Calculated properties

At the r2SCAN level, NaCuZnSiS4 (space group I-4) shows an average volume per atom of 20.0 Å³/atom.
According to r²SCAN+D4, Y3SiTe6 (space group C2/m) has a bulk elastic modulus of 16 GPa.
According to r2SCAN, Pd44Fe15B (space group P4/m) has a total magnetic moment per atom of 1.10 μ_B/atom.
At the PBEsol level, Pt3Ho5 (space group P4/ncc) shows a density ρ of 12.66 g cm⁻³ and a density of states at the Fermi level of 0.97 per eV per atom.
At the r2SCAN level, ScSe(10-10) (space group P6_3/mmc) (remark: on (10−10), with the saddle 0.13 eV below the gas) shows an energy barrier for dissociating gaseous NH3 on the surface (r²SCAN) of 0.00 eV.
According to r2SCAN, GaTa3Ge4As (space group C2) has a total magnetic moment per atom of 0.00 μ_B/atom.
At the r2SCAN level, LiGdAg3Ir3S8O32 (space group P-1) shows a modulus of elasticity in shear of 26 GPa and an E-modulus of 68 GPa.
At the r²SCAN+rVV10 level, Al8Ga23TiSb32 (space group Cmm2) shows a bulk elastic modulus of 56 GPa.
According to r²SCAN+rVV10, a neutral Sb vacancy defect in Nb3Sb2Te5 (space group I-43m) (at the Sb-rich extreme) has a ΔEf of 2.21 eV.
According to r2SCAN, NiMnP (space group Pnma) has an average volume per atom of 11.9 Å³/atom.
At the derived from HSE06, and from the study of self-trapping (r²SCAN, with the carrier's self-interaction removed), with any spin-orbit correction level, Sn2NaRbO2F6 (space group Pnma) shows a computed band gap (including any spin-orbit correction) minus the self-trapped hole level depth of 1.66 eV.
According to r²SCAN+U, ZrCu2Ce6O16 (space group Fddd) has a bulk elastic modulus of 162 GPa.